polar orthorhombic (Pca21) HfO2 with Ti on 6.25% of the cation sites, (111) film at +2% biaxial strain, one quasi-random Hf30Ti2O64 cell | r2SCAN+rVV10 | Born effective charge Z* of Ti (average) 5.25 e | Born effective charge Z* of Hf (average) 5.23 e | Born effective charge Z* of O (average) -2.61 e
Ti-doped m-Hf0.5Zr0.5O2 (P21/c), 6.25 cat% Ti, on a (111) polar-phase template at +1% epitaxial strain, in its own energetically favored orientation, one Hf15Zr15Ti2O64 quasirandom configuration | r2SCAN+rVV10 | Born effective charge Z* of Ti (average) 5.16 e | Born effective charge Z* of Hf (average) 5.24 e | Born effective charge Z* of Zr (average) 5.30 e | Born effective charge Z* of O (average) -2.63 e
wurtzite Al0.67Sc0.33N co-doped with Mg (2.08% of cation sites) and Ti (2.08% of cation sites), no applied stress, one SQS realization with cell contents Al30Sc16TiMgN48 | r2SCAN+rVV10 | mean Born effective charge of titanium at right angles to the c axis 3.47 e | mean BEC of Ti along c 4.17 e | mean Born effective charge of nitrogen at right angles to the c axis -2.77 e | mean BEC of N along c -2.95 e